PBE+D3(BJ) run on InAlS3 (R3c, #161), P dopant on a S site (PS), 1/18 substitution (remark: doubtful: it includes the strain energy of another functional's geometry) finished: ΔE_sub = 2.37 eV
DFT-PBE run on PtSeTe (P3m1, #156) (remark: doubtful: it includes the strain energy of another functional's geometry) finished: E_f = -0.33 eV atom⁻¹
DFT-PBEsol run on In2Al3P3As2(11-20) surface (R3m, #160), 6.1 Å thick layer finished: E_surf = 0.81 J m-2
DFT-PBEsol run on ZrWN2 (P3, #143) finished: lattice parameter a = 5.213 angstrom, c lattice constant = 5.836 angstrom
r2SCAN+D3(BJ) run on In2SeS (R3m), sheet, 1 layer (remark: doubtful) finished: ionization energy = 6.56 eV
PET-OMAD-S (machine-learned potential) run on VNbC2 (C2/m, #12) finished: atomic volume = 9.9 Å^3/atom
PET-OMat-S (machine-learned potential) run on WMo3Se2Te6, neutral W-on-Te antisite defect (WTe) (site 3 of 6) in a sheet, vs. pure elements, 24 atoms/cell (remark: doubtful: it includes the strain energy of another functional's geometry) finished: energy of formation = 3.74 eV
DFT-PBEsol run on AgP2BiS6, Pb substituting for P (site 1 of 2) in a sheet, 1 in 6 (remark: doubtful) finished: electron work function = 5.97 eV
DFT-PBEsol run on MgCd2Zn3O6 (R3, #146) finished: electron band mass = 0.13 m_e
DFT-PBEsol run on anatase HfO2 (I41/amd), (001) surface, 10.5 Å film finished: E_surf = 1.36 J m-2
DFT-r2SCAN run on ordered Sn0.5Ge0.5(11-20) surface (P3m1, #156), H-passivated thin film, t = 8.6 Å finished: electron affinity χ = 3.81 eV
DFT-PBEsol run on TiTaSi4(110) surface (C2/m, #12), 10.2 Å thick layer finished: mean density of states in a window of roughly ±0.2 eV centred on E_F = 0.497 states/eV per atom
DFT-PBE run on wurtzite LiCl(11-20) surface, 9.8 Å thick layer finished: ionization energy = 7.56 eV
DFT-r2SCAN run on ScInAl2O6 (R3) finished: atomic volume = 10.0 Å^3/atom
DFT-PBEsol run on NbSi2 (P3112), V substituting for Nb, 1 in 9 finished: lattice parameter a = 4.748 angstrom, c lattice constant = 6.545 angstrom, ⟨d_NN⟩ (dopant site, 10-fold coordination) = 2.639 angstrom, volume change per atom = -1.332 %
DFT (LDA) run on Ta3AlC2 (P63/mmc) finished: mean density of states in a window of roughly ±0.4 eV centred on E_F = 0.201 states/eV per atom
r2SCAN+D3(BJ) run on WSeTe (Pm, #6), sheet, 1L nanosheet finished: E_f = -0.24 eV atom⁻¹
SevenNet-0 (machine-learned potential) run on Li2Ga2S3O (Pc, #7) finished: Hill-averaged shear modulus G_H = 21.32 GPa, Young's modulus (Voigt–Reuss–Hill average) = 54.17 GPa, highest Γ-point phonon frequency of the simulation cell = 516.4 cm^-1, mixing enthalpy with respect to Pna21 LiGaO2 and Pna21 LiGaS2 = 31.44 meV atom⁻¹, ν_H = 0.271, speed of sound (longitudinal, polycrystalline) = 4.698 km s⁻¹
DFT-PBEsol run on PtNiGe2 (P21/m), (010) surface, 3.6 Å film finished: mean density of states in a window of roughly ±0.2 eV centred on E_F = 0.505 states/eV per atom
r2SCAN+D3(BJ) run on α-TiCl3 (R-3), sheet, 2 layers finished: electron affinity χ = 5.06 eV
PBE+rVV10L run on LuTaO4(001) surface (P2/c, #13), 10.5 Å thick layer finished: ionization energy = 6.58 eV
DFT-PBE run on HfCoNiSi2(100) surface (I-4m2, #119), 5.5 Å thick layer finished: mean density of states in a window of roughly ±0.2 eV centred on E_F = 0.992 states/eV per atom
DFT-PBEsol run on ordered GaP0.4As0.6(11-20) surface (R3m, #160), 7.9 Å thick layer finished: ionization energy = 5.11 eV
DFT (LDA) run on tetragonal YC2(100) surface (I4/mmm, #139), 9.1 Å thick layer finished: electron work function = 3.64 eV